DFT results

When PtAuBi (space group F-43m) is calculated with r²SCAN, the real relative permittivity (n² − k²) at 633 nm is -0.35 and the ε″(633 nm) is 16.

When Zn3PCl3 (space group Pm) is calculated with r2SCAN+rVV10 shifted to the HSE06 gap, the theoretical blueshift of the absorption onset from the bandgap is 0.86 eV, the threshold energy for direct absorption of 10 per micrometer is 4.36 eV, the optical absorption coefficient for vertical transitions at a wavelength of 589 nm is 0.00 per μm and the ideal solar cell efficiency for a 0.5 μm thick absorber with direct absorption only is 2.5 %.

When Ti3Ru2Au (space group P4/mmm) is calculated with r²SCAN, the ħω_p is 4.02 eV, the Fermi velocity vF (rms) is 3.66 ×10⁵ m/s, the λ × ρ0 is 12.2 ×10⁻¹⁶ Ω m², the lowest Drude plasma frequency is 3.31 eV, the Drude plasma energy (maximum over directions) is 4.33 eV and the ρλ product along the best axis is 10.9 ×10⁻¹⁶ Ω m².

When copper gallium fluoride (CuGaF5) (space group Immm) is calculated with HSE, the theoretical E_gap is 4.72 eV.

When CaLa6Mg5 intermetallic (space group Cmmm) is calculated with r²SCAN, the Ca 3d partial density of states at the Fermi level per eV per Ca atom is 0.48, the La 5d partial density of states at the Fermi level per eV per La atom is 1.50 and the La 4f partial density of states at the Fermi level per eV per La atom is 0.12.

We ran r²SCAN on Zn8O2(BO3)3(OH)3 (space group R32) and found that its first-neighbor distance r(H–O) is 0.95 angstrom, its first-neighbor distance r(B–O) is 1.37 angstrom and its first-neighbor distance r(Zn–O) is 1.93 angstrom.

We ran r2SCAN+U on actinium aluminum chromium oxide (AcAl2CrO6) (space group C2/c) and found that its theoretical minimum direct band gap is 3.18 eV and its theoretical energy gap including spin-orbit interaction is 3.11 eV.

When nickel gallium germanide (Ni15GaGe4) (space group P4/mmm) is calculated with r²SCAN, the zz component of the Ga electric-field-gradient tensor in its principal axis system is 0.04 ×10²¹ V/m², the quadrupole asymmetry parameter for gallium is 0.00, the Ga quadrupolar coupling magnitude is 0.173 MHz and the highest nuclear quadrupole resonance frequency of gallium is 0.087 MHz.